Computed values

| Formula | System | Theory | Remark | Average high-frequency dielectric constant ε_∞ |
|---|---|---|---|---|
| monoclinic (P21/c) Hf0.5Zr0.5O2 with In on 18.8% of the cation sites and compensating vacancies on 4.69% of the O sites | stress-free, one quasi-random Hf13Zr13In6O61 cell | HSE06 | not checked against measurements | 4.24 |
| monoclinic (P21/c) HfO2 with Ge on 18.8% of the cation sites | stress-free, one quasi-random Hf26Ge6O64 cell | LDA | not checked against measurements | 4.92 |
| tetragonal (P42/nmc) Hf0.5Zr0.5O2 with Gd on 12.5% of the cation sites, Ti on 6.25% of the cation sites and compensating vacancies on 3.12% of the O sites | stress-free, one quasi-random Hf13Zr13Gd4Ti2O62 cell | PBEsol | not checked against measurements; the tetragonal cell is distorted, and is tetragonal only on average | 5.26 |
| Pb-doped polar orthorhombic Hf0.5Zr0.5O2 (Pca2₁) with Pb on 3.12% of cation sites and charge-compensating vacancies on 1.56% of O sites | fully relaxed Zr16Hf15PbO63 supercell, one special quasi-random structure | r2SCAN+rVV10 | not checked against measurements | 4.96 |
| ZrO2 in the tetragonal P42/nmc phase with 6.25% tellurium substitution on the cation sublattice | fully relaxed Zr30Te2O64 supercell, one special quasi-random structure | HSE06 | not checked against measurements; the tetragonal cell is distorted, and is tetragonal only on average | 4.77 |
| monoclinic (P21/c) ZrO2 with Y on 3.12% and Ga on 3.12% of cation sites and compensating vacancies on 1.56% of O sites | fully relaxed Zr30YGaO63 supercell, one special quasi-random structure | PBEsol | not checked against measurements | 5.21 |
| Hf0.5Zr0.5O2 in the tetragonal P42/nmc structure with Gd replacing 12.5% of the cations, charge-balanced by vacancies on 3.12% of the O sites | film constrained in plane to the (001) net of the polar phase, biaxially strained by -2%, own lowest-energy orientation, alloy modeled by one Hf14Zr14Gd4O62 SQS | r2SCAN+rVV10 | not checked against measurements; the tetragonal cell is distorted, and is tetragonal only on average; nearer to cubic than to tetragonal | 4.82 |
| Bi-doped polar orthorhombic ZrO2 (Pca2₁) with Bi on 12.5% of cation sites and charge-compensating vacancies on 3.12% of O sites | fully relaxed Zr28Bi4O62 supercell, one special quasi-random structure | r2SCAN | not checked against measurements | 5.17 |
| Hf0.25Zr0.75O2 in the tetragonal P42/nmc phase with 6.25% cerium substitution on the cation sublattice | fully relaxed Zr23Hf7Ce2O64 supercell, one special quasi-random structure | r2SCAN | not checked against measurements | 5.13 |
| HfO2 in the tetragonal P42/nmc structure with Mg replacing 3.12% of the cations, charge-balanced by vacancies on 1.56% of the O sites | film constrained in plane to the (111) net of the polar phase, biaxially strained by +1%, own lowest-energy orientation, alloy modeled by one Hf31MgO63 SQS | r2SCAN+rVV10 | not checked against measurements; the tetragonal cell is distorted, and is tetragonal only on average | 4.66 |
| monoclinic (P21/c) ZrO2 with Al on 6.25% and Ce on 3.12% of cation sites and compensating vacancies on 1.56% of O sites | fully relaxed Zr29Al2CeO63 supercell, one special quasi-random structure | r2SCAN+rVV10 | not checked against measurements | 4.86 |
| tetragonal (P42/nmc) HfO2 with W on 12.5% of the cation sites and compensating vacancies on 6.25% of the cation sites | stress-free, one quasi-random Hf26W4O64 cell | r2SCAN | not checked against measurements; the tetragonal cell is distorted, and is tetragonal only on average | 4.86 |
| cation-codoped polar orthorhombic ZrO2 containing Ga (12.5% of cation sites) and Ta (12.5% of cation sites) | fully relaxed Zr24Ga4Ta4O64 supercell, one special quasi-random structure | LDA | not checked against measurements | 5.50 |
| Mn-doped m-ZrO2 (P21/c), 9.38 cat% Mn, with 4.69% compensating O vacancies | fully relaxed Zr29Mn3O61 supercell, one special quasi-random structure | LDA | not checked against measurements; the gap is narrow, which makes responses unsure | 5.41 |
| Hf0.5Zr0.5O2 in the tetragonal P42/nmc structure with Lu replacing 6.25% of the cations, charge-balanced by vacancies on 1.56% of the O sites | film constrained in plane to the (111) net of the polar phase, biaxially strained by 0%, own lowest-energy orientation, alloy modeled by one Hf15Zr15Lu2O63 SQS | LDA | not checked against measurements | 5.34 |
| Ca-doped m-HfO2 (P21/c), 3.12 cat% Ca, with 1.56% compensating O vacancies | fully relaxed Hf31CaO63 supercell, one special quasi-random structure | r2SCAN | not checked against measurements | 4.49 |
| monoclinic (P21/c) HfO2 | clamped to the polar phase's (101) plane at -1% biaxial strain, in its own lowest orientation | r2SCAN | not checked against measurements; the monoclinic phase is strongly distorted | 4.51 |
| tetragonal (P42/nmc) Hf0.5Zr0.5O2 co-doped with Y on 6.25% and Ge on 3.12% of the cation sites, with compensating vacancies on 1.56% of the O sites | fully relaxed Zr15Hf14Y2GeO63 supercell, one special quasi-random structure | LDA | not checked against measurements | 5.29 |
| Yb-doped polar orthorhombic HfO2 (Pca2₁) with Yb on 12.5% of cation sites and charge-compensating vacancies on 3.12% of O sites | fully relaxed Hf28Yb4O62 supercell, one special quasi-random structure | HSE06 | not checked against measurements | 4.29 |
| polar orthorhombic (Pca21) ZrO2 with Y on 12.5% of the cation sites and F on 6.25% of the anion sites | stress-free, one quasi-random Zr28Y4O60F4 cell | r2SCAN | not checked against measurements | 4.77 |
| tetragonal (P42/nmc) Hf0.5Zr0.5O2 with Dy on 12.5% of the cation sites and compensating vacancies on 3.12% of the O sites | stress-free, one quasi-random Hf14Zr14Dy4O62 cell | PBEsol | not checked against measurements; the tetragonal cell is distorted, and is tetragonal only on average; nearer to cubic than to tetragonal | 5.24 |
| Ni-doped m-ZrO2 (P21/c), 6.25 cat% Ni, with 3.12% compensating O vacancies | fully relaxed Zr30Ni2O62 supercell, one special quasi-random structure | r2SCAN | not checked against measurements | 4.80 |
| Hf0.5Zr0.5O2 in the tetragonal P42/nmc phase with 3.12% germanium substitution on the cation sublattice | fully relaxed Zr16Hf15GeO64 supercell, one special quasi-random structure | r2SCAN+rVV10 | not checked against measurements | 4.92 |
| ZrO2 in the tetragonal P42/nmc structure with Y replacing 6.25% of the cations, charge-balanced by vacancies on 1.56% of the O sites | film constrained in plane to the (111) net of the polar phase, biaxially strained by +1%, own lowest-energy orientation, alloy modeled by one Zr30Y2O63 SQS | r2SCAN+rVV10 | not checked against measurements | 5.00 |
| tetragonal (P42/nmc) ZrO2 with Sr on 6.25% of the cation sites and compensating vacancies on 3.12% of the O sites | clamped to the polar phase's (001) plane at 0% biaxial strain, in its own lowest orientation, one quasi-random Zr30Sr2O62 cell | PBEsol | not checked against measurements; the tetragonal cell is distorted, and is tetragonal only on average | 5.36 |
| ZrO2 in the tetragonal P42/nmc structure with Ga replacing 6.25% of the cations, charge-balanced by vacancies on 1.56% of the O sites | film constrained in plane to the (111) net of the polar phase, biaxially strained by +2%, own lowest-energy orientation, alloy modeled by one Zr30Ga2O63 SQS | PBEsol | not checked against measurements; the tetragonal cell is distorted, and is tetragonal only on average | 5.42 |
| tetragonal (P42/nmc) HfO2 co-doped with Y on 6.25% and Sc on 6.25% of the cation sites, with compensating vacancies on 3.12% of the O sites | fully relaxed Hf28Y2Sc2O62 supercell, one special quasi-random structure | r2SCAN+rVV10 | not checked against measurements; the tetragonal cell is distorted, and is tetragonal only on average | 4.65 |
| tetragonal (P42/nmc) ZrO2 co-doped with Al on 3.12% and Gd on 3.12% of the cation sites, with compensating vacancies on 1.56% of the O sites | fully relaxed Zr30AlGdO63 supercell, one special quasi-random structure | LDA | not checked against measurements | 5.48 |
| monoclinic (P21/c) HfO2 supercell with 12.5 Al atoms per 100 cation sites and 3.12 compensating vacancies per 100 O sites, with the dopants filling consecutive cation planes stacked along [001] of the polar phase | fully relaxed Hf28Al4O62 supercell | r2SCAN | not checked against measurements | 4.32 |
| HfO2 in the tetragonal P42/nmc phase with 3.12% silicon substitution on the cation sublattice | fully relaxed Hf31SiO64 supercell, one special quasi-random structure | LDA | not checked against measurements; the cell is held, and may deform if free | 5.17 |
| tetragonal (P42/nmc) Hf0.5Zr0.5O2 with Ge on 9.38% of the cation sites | stress-free, one quasi-random Zr15Hf14Ge3O64 cell | PBEsol | not checked against measurements | 5.29 |
| cation-codoped polar orthorhombic HfO2 containing Gd (12.5% of cation sites) and Nb (12.5% of cation sites) | fully relaxed Hf24Gd4Nb4O64 supercell, one special quasi-random structure | r2SCAN+rVV10 | not checked against measurements | 4.92 |